DFT results

With SCAN, we obtain for PtAg5 (P-6m2) (remark: doubtful: it includes the strain energy of another functional's geometry) an energy relative to the P-62m structure of -10.15 meV/atom.